DFT results

formula & space group & functional & total magnetic moment per atom [μ_B/atom] \\
\hline
AlLa$_{4}$ & #12 & r²SCAN & 0.14 \\
CoO$_{6}$PtTe & #102 & r2SCAN+U & 0.00 \\
GdK$_{4}$Np$_{3}$O$_{12}$ & #12 & r2SCAN+U & 0.45 \\
Ba$_{5}$Sr$_{24}$ & #160 & r²SCAN & 0.00 \\